formula & space group & system & method & remark & result \\
\hline
Zr3GaO & Cmcm & neutral Ga vacancy, 30-atom cell, from the pure elements & DFT-LDA & doubtful: it includes the strain energy of another functional's geometry & formation energy 3.31 eV \\
Ti-Ni compound Ti$_6$Ni$_7$ & R-3m, #166 & (10-11) facet, 12.1 Å thin film & DFT (r2SCAN) & - & work function 4.01 eV \\
Ti-Rh-Co-Sn compound TiRhCoSn & F-43m, #216 & (110) facet, 4.4 Å thin film & GAM & not the ground state; doubtful: it includes the strain energy of another functional's geometry & surface energy 1.71 J/m2 \\
Mg-Au-Zn compound MgAu$_3$Zn$_4$ & C2/m, #12 & (010) facet, 9.1 Å thin film & BEEF-vdW & - & density of states within about 0.2 eV of the Fermi level 0.299 states/eV per atom \\
barium aluminum tin hydride (BaAlSnH) & P3m1, #156 & neutral tin vacancy, 36-atom supercell & hybrid DFT (HSE06) & doubtful & net spin moment of the cell 0.500 μB; largest spin moment on one atom 0.023 μB \\
lutetium scandium oxide (LuScO$_3$) & Pnma, #62 & (001) facet, 10.6 Å thin film & r2SCAN+rVV10 & - & surface energy 1.85 J/m2 \\
Hf-Zn-Ga-Al compound Hf$_4$Zn$_5$GaAl$_6$ & Cm, #8 & closely spaced dopants & DFT (r2SCAN) & - & shortest distance between the two Ga atoms 2.899 Å \\
HfIrRh2 & P4/mmm & neutral Rh-on-Hf antisite, 32-atom cell, from the pure elements & DFT-LDA & - & formation energy 3.39 eV \\